Calculated properties

AlB$_{2}$Ru$_{5}$Ti$_{2}$ (P4/mbm, #127) was studied in r2SCAN, where its number of electrons in occupied 3d states per Ti atom equals 2.7, its mean energy of the filled titanium 3d states measured from the Fermi level equals -1.99 eV, its number of electrons in occupied 4d states per Ru atom equals 7.3, its mean energy of the filled ruthenium 4d states measured from the Fermi level equals -2.65 eV, its number of electrons in occupied 3p states per Al atom equals 2.2 and its mean energy of the filled aluminum 3p states measured from the Fermi level equals -3.24 eV.

C$_{15}$H$_{11}$N$_{5}$O (P$\bar{1}$, #2) was studied in r2SCAN+rVV10, where its number of electrons in occupied 2p states per C atom equals 2.8, its carbon 2p band centre (filled states only, valence band top at zero) equals -4.83 eV, its number of electrons in occupied 1s states per H atom equals 0.7, its hydrogen 1s band centre (filled states only, valence band top at zero) equals -5.76 eV, its number of electrons in occupied 2p states per O atom equals 3.8 and its oxygen 2p band centre (filled states only, valence band top at zero) equals -5.92 eV.

CsF$_{7}$Gd$_{2}$ (Cmmm, #65) was studied in r2SCAN, where its number of electrons in occupied 5p states per Cs atom equals 6.0, its cesium 5p band centre (filled states only, valence band top at zero) equals -4.39 eV, its number of electrons in occupied 5d states per Gd atom equals 0.9, its gadolinium 5d band centre (filled states only, valence band top at zero) equals -2.19 eV, its number of electrons in occupied 4f states per Gd atom equals 7.1 and its gadolinium 4f band centre (filled states only, valence band top at zero) equals -0.60 eV.

Within r2SCAN, BaO$_{2}$ (P2$_{1}$/c, #14) is found to have a number of electrons in occupied 5p states per Ba atom of 5.9, a barium 5p band centre (filled states only, valence band top at zero) of -11.44 eV, a number of electrons in occupied 2p states per O atom of 4.7 and an oxygen 2p band centre (filled states only, valence band top at zero) of -2.98 eV.

Within r2SCAN, Al$_{7}$Ba$_{3}$Pd$_{4}$ (C2/m, #12) is found to have a number of electrons in occupied 5p states per Ba atom of 6.0, a mean energy of the filled barium 5p states measured from the Fermi level of -13.73 eV, a number of electrons in occupied 4d states per Pd atom of 9.4, a mean energy of the filled palladium 4d states measured from the Fermi level of -3.45 eV, a number of electrons in occupied 3p states per Al atom of 2.4 and a mean energy of the filled aluminum 3p states measured from the Fermi level of -2.77 eV.

Within r2SCAN+rVV10, GeKPo$_{3}$ (P$\bar{1}$, #2) is found to have a number of electrons in occupied 6p states per Po atom of 4.3 and a polonium 6p band centre (filled states only, valence band top at zero) of -2.22 eV.

BiCrUO6 (P-31c) was studied in r2SCAN+U, where its number of electrons in occupied 6s states per Bi atom equals 1.9, its bismuth 6s band centre (filled states only, valence band top at zero) equals -8.36 eV, its number of electrons in occupied 6p states per Bi atom equals 1.2, its bismuth 6p band centre (filled states only, valence band top at zero) equals -4.27 eV, its number of electrons in occupied 3d states per Cr atom equals 4.1 and its chromium 3d band centre (filled states only, valence band top at zero) equals -2.04 eV.

Within r2SCAN+U, Co$_{3}$Mg$_{2}$O$_{8}$ (P6$_{3}$mc, #186) is found to have a number of electrons in occupied 3d states per Co atom of 6.9, a cobalt 3d band centre (filled states only, valence band top at zero) of -3.11 eV, a number of electrons in occupied 2p states per O atom of 5.0 and an oxygen 2p band centre (filled states only, valence band top at zero) of -2.75 eV.

Within r2SCAN, Bi$_{2}$GeSc$_{5}$ (Pnma, #62) is found to have a number of electrons in occupied 3d states per Sc atom of 1.9, a mean energy of the filled scandium 3d states measured from the Fermi level of -1.63 eV, a number of electrons in occupied 4s states per Ge atom of 1.5, a mean energy of the filled germanium 4s states measured from the Fermi level of -8.76 eV, a number of electrons in occupied 4p states per Ge atom of 3.5 and a mean energy of the filled germanium 4p states measured from the Fermi level of -2.39 eV.

YRhGa (Pnma) was studied in r2SCAN, where its number of electrons in occupied 4p states per Ga atom equals 2.2 and its mean energy of the filled gallium 4p states measured from the Fermi level equals -2.72 eV.

Within r2SCAN, RhCuGe2 (Pmc21) is found to have a number of electrons in occupied 4p states per Ge atom of 2.7 and a mean energy of the filled germanium 4p states measured from the Fermi level of -4.02 eV.

AlCaSn (Pnma, #62) was studied in r2SCAN, where its number of electrons in occupied 3p states per Al atom equals 2.3, its mean energy of the filled aluminum 3p states measured from the Fermi level equals -3.59 eV, its number of electrons in occupied 5s states per Sn atom equals 1.4, its mean energy of the filled tin 5s states measured from the Fermi level equals -7.92 eV, its number of electrons in occupied 5p states per Sn atom equals 3.3 and its mean energy of the filled tin 5p states measured from the Fermi level equals -3.09 eV.

Within r2SCAN+rVV10, As$_{6}$Ce$_{2}$Sr$_{3}$U (C2/m, #12) is found to have a number of electrons in occupied 5d states per Ce atom of 2.1, a number of electrons in occupied 4f states per Ce atom of 1.0, a mean energy of the filled cerium 4f states measured from the Fermi level of -0.49 eV, a number of electrons in occupied 6d states per U atom of 2.7, a number of electrons in occupied 5f states per U atom of 2.8 and a mean energy of the filled uranium 5f states measured from the Fermi level of -0.91 eV.

PbS$_{7}$Sb$_{4}$ (P2$_{1}$/m, #11) was studied in r2SCAN+rVV10, where its number of electrons in occupied 3p states per S atom equals 4.6 and its sulfur 3p band centre (filled states only, valence band top at zero) equals -2.65 eV.

C$_{20}$H$_{30}$Cl$_{2}$MnN$_{8}$O$_{4}$ (P$\bar{1}$, #2) was studied in r2SCAN+rVV10, where its number of electrons in occupied 3d states per Mn atom equals 5.2, its manganese 3d band centre (filled states only, valence band top at zero) equals -2.13 eV, its number of electrons in occupied 2p states per C atom equals 2.7, its carbon 2p band centre (filled states only, valence band top at zero) equals -6.33 eV, its number of electrons in occupied 2p states per O atom equals 4.5 and its oxygen 2p band centre (filled states only, valence band top at zero) equals -4.83 eV.

CLi$_{3}$MgO$_{7}$P (P2$_{1}$, #4) was studied in r2SCAN, where its number of electrons in occupied 2p states per C atom equals 1.4, its carbon 2p band centre (filled states only, valence band top at zero) equals -5.82 eV, its number of electrons in occupied 3p states per P atom equals 1.1, its phosphorus 3p band centre (filled states only, valence band top at zero) equals -4.63 eV, its number of electrons in occupied 2p states per O atom equals 5.1 and its oxygen 2p band centre (filled states only, valence band top at zero) equals -2.58 eV.